Computed values

Compound	Space group	Case	Method	Result	measured
Ca4Ag3Ge	R-3m	at 1.5 GPa	r²SCAN	DOS near EF (about ±0.2 eV) 0.410 states/eV per atom	-
HfTa2Fe3	P4/mmm	on the lattice of NbTa2Fe3	OFR2	net magnetic moment μ 0.32 μ_B/atom	-
C₄H₁₂P₁₀S₈	P1̄, #2	-	r²SCAN+D3(BJ)	calculated Eg 0.70 eV	-
epsilon-TeI₄	-	-	r²SCAN+D3(BJ)	lattice parameter along the a axis 16.99 Å; lattice constant c 11.85 Å; D_calc 4.935 g/cc; mean distance to the closest neighbouring atom 2.870 Å	a = 16.12, c = 11.2 Å (tetragonal, X-ray diffraction), density = 5.7 g/cm³ (tetragonal)